Computed values

According to r2SCAN, interstitial N at the threading edge (a-type) dislocation in GaN [P63mc] (Burgers vector 1/3⟨11-20⟩, line along [0001], glide plane (1-100), core structure: 5/7 ring, one defect per 10.4 Å of line) has a distance of the lowest-energy site from the dislocation core centre, charge state +1 of 0.5 Å and an excess Voronoi cell volume in the defect-free core at its preferred segregation site (charge state +1) of -1.6 %. According to PBEsol, Ag solute substituting for Ir at the 60° dislocation with Burgers vector 1/2⟨110⟩ in Ir [Fm-3m] (b = 1/2⟨110⟩, line direction ⟨110⟩, slip plane (111), defect spacing of 8.1 Å along the line) has a separation between the most favourable binding site and the centre of the dislocation core of 3.6 Å.